Computed values

WPt5 (Cmmm), (010) surface, 11.7 Å slab by PET-MAD-S 1.6 (machine-learned potential) → surface energy σ 1.66 J m⁻²